When La diffusing by the vacancy mechanism in Ti2N (space group No. 136) (substitutional on the Ti site, paired with a Ti vacancy, chemical potentials limited by the elemental phases or spontaneous vacancy formation, competing compounds neglected) is calculated with r2SCAN meta-GGA (remark: this method missed its lab check; diffusion in real samples may be far faster), the activation energy of diffusion with equilibrium vacancies, Ti-rich is 5.53 eV and the activation energy of diffusion with equilibrium vacancies, N-rich is 3.33 eV.